Calculated properties

a substrate-free HfO₂ film with a thickness of 5 cation layers, cut parallel to the (111) plane of the polar Pca21 crystal (polar axis [001], replacements of 3 O by 2 N, 1 per side per 45 Å² cell) was studied in r2SCAN+rVV10 (remark: not checked against measurements; the k-mesh can miss a band edge), where its ionisation energy (polarization's positive face) equals 5.67 eV, its ionisation energy (polarization's negative face) equals 6.43 eV, its electron affinity (polarization's positive face) equals 2.32 eV, its electron affinity (polarization's negative face) equals 3.08 eV and its computed band gap (counting any surface states) equals 3.35 eV. Within r2SCAN+rVV10, a t-Hf₀.₅Zr₀.₅O₂ (100) slab in vacuum (P42/nmc, 8 cation layers) (hkl for a 3.6 × 3.6 × 5.2 Å cell, Hf/Zr planes alternating, 3 × (O → 2 F) per face per 37 Å²) (remark: not checked against measurements; it may have no barrier to the lower form; only metastable; the k-mesh can miss a band edge) is found to have an ionisation energy (face with the higher vacuum level) of 9.84 eV, an ionisation energy (face with the lower vacuum level) of 9.18 eV, an electron affinity (face with the higher vacuum level) of 5.19 eV, an electron affinity (face with the lower vacuum level) of 4.54 eV and a computed band gap (counting any surface states) of 4.65 eV. a free-standing (101) film of 8 cation layers cut from polar orthorhombic (Pca21) ZrO2 (polar axis c, with 3 H2O taken up on each face and 1 × (H⁺ taken off on the positive face and H⁺ added on the negative face) per 37 Å² cell) was studied in r2SCAN+rVV10 (remark: not checked against measurements; sensitive to the arrangement of H; the k-mesh can miss a band edge), where its ionisation energy (polarization's positive face) equals 5.53 eV, its ionisation energy (polarization's negative face) equals 5.78 eV, its electron affinity (polarization's positive face) equals 1.08 eV, its electron affinity (polarization's negative face) equals 1.33 eV and its computed band gap (counting any surface states) equals 4.45 eV.